Simulation summary

With PBEsol, we obtain for half-Heusler MgCuSb (F-43m) an electron-phonon resistivity at 300 K of 18.5 μΩ-cm.
Calculations on rhombohedral TiTa₃Nb₂N₆ (R32) with PBEsol yield an electron-phonon resistivity at 300 K of 23.6 μΩ-cm.
With PBEsol, we obtain for cubic Li₃Te (Pm3̄m) (using the Ag₃Te cell parameters) an electron-phonon resistivity at 300 K of 19.0 μΩ-cm.
With r²SCAN, we obtain for Mo4Ir3Pt (Cmm2) an electron-phonon resistivity at 300 K of 12.5 μΩ-cm.
Calculations on orthorhombic YTi₃ (Cmcm) with PBEsol yield an electron-phonon resistivity at 300 K of 74.4 μΩ-cm.
With PBEsol, we obtain for hexagonal Ti₃GaC₂ (P6₃/mmc) an electron-phonon resistivity at 300 K of 17.4 μΩ-cm.
With r²SCAN, we obtain for hexagonal TiNiIn (P6₃/mmc) an electron-phonon resistivity at 300 K of 38.1 μΩ-cm.
With r²SCAN, we obtain for Mg2IrCu3 (R-3m) an electron-phonon resistivity at 300 K of 13.9 μΩ-cm.
Calculations on rhombohedral InY₄Zn₂Al (R3̄m) with PBEsol yield an electron-phonon resistivity at 300 K of 54.9 μΩ-cm.
With r²SCAN, we obtain for orthorhombic LaNi₄Si (Cmmm) an electron-phonon resistivity at 300 K of 26.3 μΩ-cm.
With PBEsol, we obtain for trigonal Zn₂LaAs₂ (P3̄m1) an electron-phonon resistivity at 300 K of 43.3 μΩ-cm.
With PBEsol, we obtain for CaCu2GaSi (I4mm) (on the lattice of CaRh2GaSi) an electron-phonon resistivity at 300 K of 14.8 μΩ-cm.
Calculations on trigonal Zr₂NbC₂N (P3̄m1) with r²SCAN yield an electron-phonon resistivity at 300 K of 25.2 μΩ-cm.
With r²SCAN, we obtain for V3Ag (Cmmm) (on the lattice of V3Zn) an electron-phonon resistivity at 300 K of 25.9 μΩ-cm.
Calculations on trigonal V₄Ga₂CN (P3̄m1) with r²SCAN yield an electron-phonon resistivity at 300 K of 23.9 μΩ-cm.
With PBEsol, we obtain for tetragonal TiCoAl₅ (P4/mmm) an electron-phonon resistivity at 300 K of 11.9 μΩ-cm.
With r²SCAN, we obtain for tetragonal MgAuCu₂ (I4/mmm) an electron-phonon resistivity at 300 K of 4.2 μΩ-cm.
Calculations on cubic Ag₆InSn (Fm3̄m) with PBEsol yield an electron-phonon resistivity at 300 K of 6.8 μΩ-cm.
With PBEsol, we obtain for orthorhombic LiAl₃ (Cmmm) an electron-phonon resistivity at 300 K of 5.4 μΩ-cm.
With r²SCAN, we obtain for tetragonal YRh₄P₃ (P4/mmm) (using the CaRh₄P₃ cell parameters) an electron-phonon resistivity at 300 K of 31.8 μΩ-cm.
Calculations on NiCu2Al (P4/mmm) with r²SCAN yield an electron-phonon resistivity at 300 K of 7.0 μΩ-cm.
With PBEsol, we obtain for hexagonal NbNiSi (P6₃mc) an electron-phonon resistivity at 300 K of 82.9 μΩ-cm.
With PBEsol, we obtain for tetragonal Ti₂Si (I4/mcm) an electron-phonon resistivity at 300 K of 26.2 μΩ-cm.
With PBEsol, we obtain for tetragonal SrAu₂GaSn (I4̄m2) an electron-phonon resistivity at 300 K of 20.9 μΩ-cm.